1. MoGaAl(151) slab (space group Cmcm): DFT-r2SCAN work function 4.26 eV